First-principles data

| compound | space group | system | theory | remark | result |
|---|---|---|---|---|---|
| rock-salt TiN | Fm-3m | (110) surface, 5.9 Å film | MEAM (force field) | - | surface energy 2.4 J/m2 |
| h-Al2Ti (010) surface | - | 12.0 Å thick film | DFT-LDA | - | theoretical band gap 0.0 eV |
| alpha-Co | P6_3/mmc | point defect Mn_Co, on 1 of 36 sublattice sites | DFT (PBEsol) | - | lattice constant a 2.459 Å; lattice constant c 3.978 Å; mean dopant–neighbour distance over the 12 closest atoms 2.469 Å; volumetric strain based on volume per atom 0.298 % |
| GeSi2N4 | P21/m | Sb substituting for Si (site 1 of 2), 25% Sb | DFT (PBEsol) | doubtful | lattice constant c 7.856 Å; volumetric strain based on volume per atom 5.671 % |